First-principles data

| crystal | symmetry | case | functional | remark | result |
|---|---|---|---|---|---|
| SiH3N(CH3)2 adsorbed on Si-terminated tetragonal MoSi2(112) precovered with 4.0 PF3 per nm² | - | 1.24 nm² cell | RPBE//rev-vdW-DF2 | the same calculation in rev-vdW-DF2 missed its lab check on clean surfaces; the surface itself rearranges; the layer rearranges into a lower form than its reference; an adsorbed state may be short-lived; the layer has a lower arrangement that the search missed; the search may have missed a lower arrangement of the layer | adsorption energy (negative if bound) 0.31 eV |
| Ti in place of Al at the 180° domain wall on (10-10) in wurtzite AlN | - | the zigzag inversion boundary IDB*, charge +1, one defect per 185 Å² of wall, wall moving held flat | PBEsol on r2SCAN+rVV10 geometries | not checked against measurements; uncorrected for its images' field, which can attract the wall | barrier for the wall to step through the defect (easier direction) 5.157 eV; barrier for the wall to step through the defect (harder direction) 5.187 eV; highest overall climb for the wall to pass the defect (easier direction) 5.666 eV; highest overall climb for the wall to pass the defect (harder direction) 5.666 eV |
| monoclinic HfO2 | P21/c | As on O's site, on the 4e site with 3 Hf + 1 O neighbours at a mean 2.19 Å, in the growth that favours it most, with chemical potentials relative to the elements of -0.22 eV for As and -4.67 eV for O | r2SCAN with HSE06 band edges | not checked against measurements | formation energy with Fermi level at valence band top (charge -2) 14.12 eV |
| non-crystalline In–Ga–Zn oxide with [In]:[Ga]:[Zn] = 1:1:2 | - | O atom (bonded to 1 Ga and 2 Zn; to 1 In, 1 Ga and 1 Zn without the defect; 2.45 Å from the defect) at an O vacancy (charge 0; the missing O was bonded to 1 In and 2 Zn; nearest metals Zn at 1.9 Å, Zn at 2.0 Å, Ga at 2.7 Å, In at 2.7 Å and Zn at 3.5 Å) | HSE06 on r2SCAN geometries | such values missed their lab check; a learned potential made the glass | quadrupole coupling C_Q of ¹⁷O 5.77 MHz |
| H2O adsorbed on PF3-precovered Mo(110) with 3.6 PF3 per nm² | - | 1.12 nm² cell | rev-vdW-DF2 | - | shortest bond from adsorbate O to surface Mo 2.37 Å; longest O-H bond length within the adsorbate 0.99 Å |
| formation of neutral [Cr(SO4)(OH)(H2O)4] and H⁺ from the [Cr(SO4)(H2O)5]⁺ cation in water | - | ligand, in any protonation state: sulfate | r2SCAN-D4/SMD//B3LYP-D4 with 12 explicit outer waters | the same calculation in ωB97M-V/SMD missed its lab check; the method's mean absolute error on like measurements is 2.6 log units; a structure keeps a stray imaginary mode | pKa at 25 °C 4.5 |
| single Pb atom on freestanding 1T-PtSe2 monolayer with two Se vacancies at nearest sites on opposite faces | - | where it lands, in a periodic sheet of 46 atoms | HSE06+rVV10 on r2SCAN+rVV10 geometries | - | highest filled level relative to the vacuum (on the atom's side) -5.51 eV; lowest empty level relative to the vacuum (on the atom's side) -4.74 eV |
| reaction Rh(acac)(CO)2* → Rh(CH3C(O)CHC(CH2)O)(CO)2* + H* on Rh(111) precovered with 7.6 CO per nm² | - | 1.57 nm² cell, acac: acetylacetonate | RPBE//rev-vdW-DF2 | the barrier may be far too high, as the path may not begin at the reactant's lowest pose; the reactant is unbound in this method, so this means little | activation barrier from the adsorbed reactant 2.41 eV |
| non-crystalline In–Ga–Zn oxide with [In]:[Ga]:[Zn] = 3:1:2 | - | O atom (bonded to 2 In and 2 Zn; 2.87 Å from the defect) at an O vacancy holding one H (charge -1; as H on metal; the missing O was bonded to 3 In; nearest metals In at 1.9 Å, In at 2.2 Å, In at 2.2 Å, Zn at 3.5 Å and Zn at 3.5 Å) | LAK on r2SCAN geometries | such values missed their lab check; a learned potential made the glass; it may ionize in a larger cell; metals trap two of the electrons, and in HSE06 such forms are almost never as stable as charge +1; includes a lasting rearrangement of the glass | quadrupole coupling C_Q of ¹⁷O 1.54 MHz |
| cubic NbC | Fm-3m, no. 225 | vacancy-assisted Y migration, on Nb's site, paired with a vacancy of Nb | RPBE on r2SCAN geometries | not checked against measurements; the ideal crystal is unstable in this method | solute-vacancy binding energy (positive if they attract) -0.05 eV |
| ZnTe cluster Zn(OH)(H2O)2-TeH, first transition state of aqueous Zn-Te bond oxidation by Br2 | - | 3 further explicit waters, etchant at 1 mol/L, multistep oxidation; at this point: Te-Br forms | ωB97M-V/SMD//B3LYP-D4 | - | Zn-Te Wiberg bond order (bond to the leaving group) 0.41; intrinsic atomic orbital charge on the central Zn 1.43 e; intrinsic atomic orbital charge on the leaving Te -0.67 e |
| orthorhombic Sb2S3 | - | point defect Pb_Sb, on the 4c site with 6 S neighbours at a mean 2.84 Å | r2SCAN+rVV10 | - | Bader charge of the Pb atom (defect charge +1) 1.11 e; Bader charge of the Pb atom (defect charge -1) 1.06 e |
| interstitial O near the a-Al2O3/a-InGaZnO4 interface | - | 3.0 Å into the amorphous InGaZnO4 from interface 2, bonded to 1 In + 1 O + 1 Zn at charge 0, bonded to 1 Al + 2 In + 1 Zn at charge -2 | HISS | one site in one model; a metastable level in HSE06; includes a wider rearrangement of the stack; not converged with the cell's size; its depth differs with its charge; the same calculation in HSE06 missed its lab check | transition level above valence band of amorphous InGaZnO4 (-1/-2) 1.46 eV |
| In2O3 with an amorphous structure | - | O atom (neighbours In at 2.15 Å (which has 5 O), In at 2.22 Å (6 O), In at 2.23 Å (5 O), In at 2.33 Å (6 O)), defect-free, quenched sample 5, 1 eV broadening, energy scale calibrated to ZnO's measured peak | LAK with a full core hole on r2SCAN geometries | such values missed their lab check; a learned potential made the glass | onset of the O K-edge absorption (where the cross-section reaches 0.25 Mb) 531.56 eV; centroid of the O K-edge absorption (over 528 to 548 eV) 537.75 eV; peak energy of the O K-edge absorption (1st of 3 peaks) 533.4 eV; peak energy of the O K-edge absorption (2nd of 3 peaks) 537.9 eV; peak energy of the O K-edge absorption (3rd of 3 peaks) 541.0 eV |
| SiH3(NMe2) adsorbed on InP(100)-(2×2), ending in P dimers with one H each | - | coverage 0.72 per nm², intact | r2SCAN+rVV10 | not checked against measurements | adsorption energy (negative if bound) -0.51 eV |
| amorphous SiO2 with 4.1 OH per nm² | - | O atom (in CH5OSi; bonded to H and Si; accepting an H bond from O) of the adsorbed product of the step O-SiHMe(OEt)* + H2O → O-SiHMe(OH)* + EtOH (earlier: SiHMe(OEt)2 binds at O-H and loses OEt as EtOH), coverage 0.69 per nm² | r2SCAN on r2SCAN+rVV10 geometries | one small patch, and a learned potential made the glass; the surface is metastable, as it has a lower form; the product may have lower forms | Bader charge of O (ground state) -1.45 e; Bader charge of O (with the core hole, counting its charge) -0.94 e; adsorbate's gain of Bader electrons with the core hole (which overstates the charge transfer) 0.13 |
| Si(100)-(2×1) with one NH2 and one H coadsorbed on each dimer in a non-alternating arrangement along the row | - | O atom (in CO2; bonded to C, and to Si of the surface) of reacted CO2 (inserted into a surface Si-Si bond), coverage 0.85 per nm² | r2SCAN ΔSCF on r2SCAN+rVV10 geometries | not checked against measurements; other products may be lower | core-level O 1s binding-energy shift (relative to O bonded to C in gaseous CO2) -5.19 eV; initial-state part of the O 1s shift (relative to O bonded to C in gaseous CO2) -1.70 eV; final-state (screening) part of the O 1s shift (relative to O bonded to C in gaseous CO2) -3.49 eV |
| otherwise H-covered 4H-SiC(000-1) with bilayer steps | - | band of the Si-H stretch of SiH3 bonded to Si (the higher in wavenumber of 2 such; one mode per cell) at the reacting site after the step SiH4(g) → SiH3* + H* (at an atom of a step's edge and the lower terrace's nearest (bare Si and bare C); with very narrow terraces), 2.6 nm² cell | r2SCAN+rVV10 | not checked against measurements; the product may have lower forms | infrared intensity (per cell, field normal to the surface) 0.1 km/mol |
| sublimation Fe2(ptac)4(OEt)2(s) → Fe2(ptac)4(OEt)2(g) | - | molecular crystal, space group P-1, 1 formula unit per primitive cell | r2SCAN+rVV10//rev-vdW-DF2 | the same calculation in rev-vdW-DF2 missed its lab check on differences between like compounds | static sublimation energy (no vibrations) 193.7 kJ/mol; sublimation enthalpy at 298 K (estimated as the static energy minus 2RT) 188.7 kJ/mol |
| adsorbate-free α-Al2O3(0001) | - | band of the Si-O stretch of O bonded to three Al and Si (mixed with the symmetric Al-O stretch of O bonded to three Al and Si; one mode per cell) at the reacting site after the step SiMe2(NMe2)2 → SiMe2(NMe2)* + NMe2*, 1.4 nm² cell | rev-vdW-DF2 | other bonds also changed, which the equation doesn't show; the product may have lower forms | mean length of the stretching bonds 1.718 Å |
| one monolayer of Si2SSe in the SnS structure type, oriented with Si,S above and Si,Se below | - | relaxed from a polar start | PBEsol with spin-orbit coupling | not checked against measurements; another form is lower than the polar one | valence band maximum relative to the vacuum above (at 0.74 of the way from Γ to X) -4.509 eV; conduction band minimum relative to the vacuum above (at 0.80 of the way from Γ to Y) -4.010 eV |
| bare AlN(10-10) | - | N atom (in C9H24HfN3; bonded to 2 C and Hf, and to Al of the surface; one of 2 alike) of reacted Hf(NEtMe)4 (split into C9H24HfN3 (on Al and N) and C3H8N (on Al)), coverage 0.59 per nm² | PBEsol ΔSCF on r2SCAN+rVV10 geometries | not checked against measurements; other products may be lower | core-level N 1s binding-energy shift (relative to N bonded to 2 C and Hf in gaseous Hf(NEtMe)4) 0.76 eV |
| antipolar orthorhombic (Pbca) Hf0.5Zr0.5O2 co-doped with 6.25 cat.% Mg and 12.5 cat.% Nb | - | stress-free, one quasi-random Hf13Zr13Nb4Mg2O64 cell | DFT-LDA | not checked against measurements | shortest edge of the pseudocubic cell 4.941 Å; middle edge of the pseudocubic cell 4.997 Å; longest edge of the pseudocubic cell 5.170 Å |
| BN | F-43m | vacancy of N next to interstitial H, charge +1, spin 1/2, about C3v symmetry, nucleus: N with 4 B at 1.54 to 1.56 Å, 2.21 Å from the atom with the most spin, mean of 3 alike | r2SCAN on HSE06 geometries | in a test radical the isotropic part was over 25% off the all-electron value | isotropic ¹⁴N hyperfine coupling a 4.82 MHz; axial ¹⁴N hyperfine coupling b (A∥ = a + 2b) 1.03 MHz |
| bare Ru(0001) | - | band of the bend of CH bonded to two C and N (the higher in wavenumber of 2 such; 2 modes per cell) at the reacting site after the step SiH3(NiPr2) → SiH3* + NiPr2*, 1.0 nm² cell | r2SCAN+rVV10 | such values missed their lab check in r2SCAN+rVV10; the product may have lower forms | harmonic wavenumber (intensity-weighted mean) 1338 cm-1 |
| SiF3–OSiH3 + H3O⁺(aq) (Si–O acid hydrolysis, SiO2 cluster model) | - | no further explicit waters, etchant at 1 mol/L, associative path | r2SCAN-D4/SMD//B3LYP-D4 | this method missed its lab check; the change with temperature is unreliable; with so few waters the barrier may be far off | log10 of the Eyring rate per bond in s⁻¹ (80 °C, 1 mol/L of etchant) -4.6; log10 of the Eyring rate per bond in s⁻¹ (160 °C, 1 mol/L of etchant) -2.5 |
| dissociation of adsorbed Si3H8 into adsorbed SiH3SiH2SiH2 and adsorbed H on Ni-terminated δ-Ni2Si(100), axes ordered b < a < c, at a PF3 precoverage of 2.9 nm⁻² | - | 1.05 nm² cell | harmonic transition-state theory on optB88-vdW//rev-vdW-DF2 | the same calculation in rev-vdW-DF2 missed its lab check on clean surfaces' barriers; the layer rearranges into a higher form than its reference, and a lower one may exist; an adsorbate has partly split | log10 of the backward rate constant in s⁻¹ (300 °C, per site at unit coverages) 11.8 |
| orthorhombic MoN | Pnma, no. 62 | point defect Cr_Mo | RPBE on r2SCAN geometries | - | magnetic moment of Cr 1.48 μB |
| ZrO2 in the polar orthorhombic Pca2_1 phase | - | clamped to the polar phase's (101) plane at -1% biaxial strain, in its own lowest orientation | r2SCAN meta-GGA | not checked against measurements | shortest edge of the pseudocubic cell 5.021 Å; middle edge of the pseudocubic cell 5.094 Å; longest edge of the pseudocubic cell 5.284 Å |
| amorphous In-Ga-O with In:Ga = 2:1 | - | In atom (neighbours O at 2.13, 2.13, 2.16, 2.16, 2.29 and 2.43 Å; nearest metal Ga at 3.02 Å; 3.85 Å from the defect) at an O vacancy (charge +1; the missing O was bonded to 2 In and 1 Ga; nearest metals In at 2.0 Å, Ga at 2.0 Å, In at 2.0 Å, In at 3.5 Å and In at 3.9 Å) | LAK on r2SCAN geometries | not checked against measurements; a learned potential made the glass; the structure isn't a minimum in HSE06; it may ionize in a larger cell; the isotropic part lacks core polarization; this form is never the stable one in HSE06 | isotropic ¹¹⁵In hyperfine coupling 97.0 MHz; principal ¹¹⁵In hyperfine value (smallest in size) 96.0 MHz; principal ¹¹⁵In hyperfine value (middle in size) 97.0 MHz; principal ¹¹⁵In hyperfine value (largest in size) 99.0 MHz |
| hexagonal TaSi2 | P6222, no. 180 | C40 structure, in tension along [10-10], other stresses relaxed | r2SCAN meta-GGA | - | distance between the Ta-Si neighbours that the load stretches most (at 12.5% tensile strain) 3.265 Å; distance between the Ta-Si neighbours that the load stretches most (at 15% tensile strain) 3.376 Å; distance between the Ta-Si neighbours that the load stretches most (at 17.5% tensile strain) 3.499 Å |
| the aqueous oxidation of the Ge-Ge bond of Ge(OH)2F-GeH3 (a cluster model of germanium) by peracetic acid | - | 3 further explicit waters, etchant at 1 mol/L, multistep oxidation | ωB97M-V/C-PCM//B3LYP-D4 | this method missed its lab check | Gibbs energy of the reactant complex relative to the separated reactants (25 °C) 24.8 kJ/mol; Gibbs energy of the first transition state relative to the separated reactants (Ge-O forms and 2 H transfers, 25 °C) 63.3 kJ/mol; Gibbs energy of the first intermediate relative to the separated reactants (adduct, 25 °C) 27.5 kJ/mol; Gibbs energy of the second transition state relative to the separated reactants (Ge-O forms, 25 °C) 51.6 kJ/mol; Gibbs energy of the second intermediate relative to the separated reactants (adduct, 25 °C) 40.4 kJ/mol; Gibbs energy of the product complex relative to the separated reactants (25 °C) -346.2 kJ/mol |